Calculated properties

At the DFT-PBEsol level, BaCaPBr in #166 shows a computed band gap of 2.01 eV.
According to r2SCAN+D3(BJ)-ATM, LuGaAl2O6 in #160 has a computed band gap of 3.51 eV.
According to M08-HX, Rb3K3Hg3Te2Se in #44 (3 GPa) has a computed band gap of 4.55 eV.
According to HISS, Ga3AlSbAs3 in #6 has a computed band gap of 1.23 eV.
According to DFT-r2SCAN, BeCd3Se2Te2 in #25 has a computed band gap of 1.15 eV.
According to HSE12s, V3Mo3Ge2Si in P-62m has a computed band gap of 0.00 eV.
According to r2SCAN+SOC, ZnTi5 in P-6m2 has a computed band gap of 0.00 eV.
At the DFT-HSE06 level, AgCuGa2O4 in #187 (4.5 GPa) shows a computed band gap of 1.83 eV.
At the HISS level, Li2RaPbSe4 in I-42m (on the lattice of Li2RaGeSe4) shows a computed band gap of 2.05 eV.
At the DFT-r2SCAN level, Ti3PdAg2 in #123 shows a computed band gap of 0.00 eV.
According to mTASK, alpha-quartz SiO2 in #154 has a computed band gap of 9.47 eV. When it is measured, the band gap is 9.0 eV (quartz, approximate).
According to BEEF-vdW, Y2ZrO3 in #139 has a computed band gap of 0.00 eV.